DFT results

We ran SevenNet-l3i5+D3(BJ) (machine-learned potential) on LiAg3HfSe4 in P-43m and found that its V/N is 25.0 Å3/atom.
When Cd2MgTe6Zn3 in #1 is calculated with PET-OMat-S (machine-learned potential), the shear modulus (VRH average) is 16.78 GPa, the isotropic Young's modulus in the Voigt–Reuss–Hill (VRH) scheme is 43.82 GPa, the highest Γ-point phonon frequency of the simulation cell is 249.0 cm^-1, the ΔH_mix relative to CdZn2Te3 (Cc) and CdMg2Te3 (Cc) is 3.937 meV/atom, the νH is 0.306 and the polycrystalline longitudinal elastic wave velocity vl is 3.410 km s⁻¹.
We ran DFT (PBEsol) on Cl2IPZn3 in #6 and found that its shear sound speed (polycrystalline) is 1.974 km s⁻¹ and its Debye temperature (elastic) is 222.8 K.
We ran DFT (PBEsol) on F3RbV in #221 and found that its total magnetic moment per atom is 0.00 μB/atom.
We ran rev-vdW-DF2 on AsB3N2 in #156 (at 4 gigapascals) and found that its calculated band-gap energy is 0.00 eV.
We ran DFT (r2SCAN) on ordered Ge0.5Si0.5C in #115 (at 2 gigapascals) and found that its lowest ω_opt(Γ) (< 0 if imaginary) is 297.7 cm^-1, its Tr(κL)/3 at room temperature is 243.4 W m-1 K-1, its phonon thermal conductivity perpendicular to the c-axis at room temperature is 263.7 W m-1 K-1, its κL,c(300 K) is 202.9 W m-1 K-1 and its lattice thermal conductivity (κxx + κyy + κzz)/3 at room temperature with one isotope per element is 378.2 W m-1 K-1.
When AlNaSe2 in #166 is calculated with DFT (r2SCAN), the formation energy is -1.18 eV/atom.
We ran r²SCAN+SOC on AgCdCuSSnTe3 in #1 (remark: doubtful: it includes the strain energy of another functional's geometry) and found that its formation energy is -0.31 eV/atom.